[r²SCAN] Ti3ZnO (Pm-3m): elastic shear modulus = 55 GPa, Young's modulus (Y) = 147 GPa
[r²SCAN] BeCoZr (Cmcm): elastic shear modulus = 68 GPa, Young's modulus (Y) = 179 GPa
[r²SCAN] HgCu4Nd (F-43m): elastic shear modulus = 42 GPa, Young's modulus (Y) = 112 GPa
[r2SCAN+rVV10] RhY (Cmcm): elastic shear modulus = 32 GPa, Young's modulus (Y) = 86 GPa
[r²SCAN] SrAlTaO5 (C2/c): elastic shear modulus = 64 GPa, Young's modulus (Y) = 164 GPa
[r²SCAN] Zr4YN5 (I4/m): elastic shear modulus = 158 GPa, Young's modulus (Y) = 390 GPa
[r²SCAN] Zr4RhSi (Cmmm): elastic shear modulus = 35 GPa, Young's modulus (Y) = 96 GPa
[r2SCAN+U+rVV10] Li7W5O16 (P1): elastic shear modulus = 48 GPa, Young's modulus (Y) = 122 GPa